First-principles data

Formula  Space group  Theory  Result
Sr5Al2Si2N8  Pbcn, No. 60  HSE06  calculated E_g^dir 3.72 eV; calculated fundamental gap including spin–orbit effects 3.72 eV
AgRuO3  Pmmm, No. 47  r2SCAN  magnetic moment per atom 0.00 μB/atom
RuBe2  P63/mmc, No. 194  r2SCAN  Im ε_inter at ħω = 0.5 eV 91; Im ε_inter at ħω = 0.75 eV 70; Im ε_inter at ħω = 1 eV 48; Im ε_inter at ħω = 1.25 eV 39; Im ε_inter at ħω = 1.5 eV 37; Im ε_inter at ħω = 2 eV 30
TiPt2Ga2  Pmmn, No. 59  r2SCAN  ρ × λ (worst axis) 57.7 ×10⁻¹⁶ Ω m²
YScIn2  Pmmm  r2SCAN  magnetic moment per atom 0.00 μB/atom
SnON  C2/m  r2SCAN+rVV10 shifted to the HSE06 gap  E_onset (direct absorption, α = 1/μm) 3.37 eV; calculated offset of the absorption onset above the band gap 0.39 eV; E_onset (direct absorption, α = 10/μm) 3.40 eV; α at 589 nm (direct transitions only) 0.00 per μm; limiting efficiency of a 0.5-micrometre-thick solar cell based on the direct absorption spectrum 1.6 %
ErAlGe  Cmcm, No. 63  r2SCAN  Im ε_inter at ħω = 3 eV 19; Im ε_inter at ħω = 5 eV 11
Au4InSn5  Immm, No. 71  r2SCAN  number of electrons in occupied 5s states per Sn atom 1.7; band center ε_5s − E_F of occupied Sn states -7.02 eV; number of electrons in occupied 5p states per Sn atom 2.5; band center ε_5p − E_F of occupied Sn states -3.29 eV
SrY2F8  C2/m, No. 12  r2SCAN  shear modulus 26.7 GPa; E 72.9 GPa; ν 0.37; theoretical density 4.78 g/cm³; bulk modulus 89.0 GPa; A^U 8.9
Y2NiCoO6  R-3, No. 148  r2SCAN+U  saturation magnetization 0.33 T
RhZnGa2  Cmcm  r2SCAN  absorption cross section per unit volume of a small sphere in water from 400 to 700 nm 14 μm²/μm³; absorption cross section per unit volume of a small sphere in water from 700 to 1350 nm 4.7 μm²/μm³
Pt6AgSn  P4/mmm  r2SCAN  shear modulus 48.3 GPa; E 135 GPa; ν 0.40; theoretical density 18.2 g/cm³; bulk modulus 220 GPa; A^U 0.72
La2Cu3GaAl4  P-4m2  r2SCAN  average Bader charge of La 1.44 e; average Bader charge of Cu -1.73 e; average Bader charge of Ga -1.35 e; average Bader charge of Al 0.91 e
Cs2Au2P2S6  C2/m, No. 12  r2SCAN+rVV10  electron effective mass m_e* along the b direction 0.23 m₀; conduction-band effective mass at 4° from the c axis 0.34 m₀; m_e* (4° from a*) 3.2 m₀
La2CuGa3Al4  P-4m2, No. 115  r2SCAN  heat of formation -0.53 eV per atom
ScZr2Rh  Immm, No. 71  r2SCAN  magnitude of e²qQ/h at the Zr site 36.9 MHz; highest zero-field quadrupole resonance frequency of the Zr nuclei 10.8 MHz; electric field gradient V_zz at Rh -5.97 ×10²¹ V/m²; Rh quadrupolar asymmetry parameter η_Q 0.08